Calculated properties

Crystal; Symmetry; Case; Functional; Surface energy per unit area [J/m²]
tetragonal BaMn₂Sb₂; I4/mmm, #139; (001)-oriented surface; r2SCAN+rVV10; 0.7
orthorhombic LiGaO₂; Pnma, #62; (101)-oriented surface; r2SCAN+rVV10; 1.4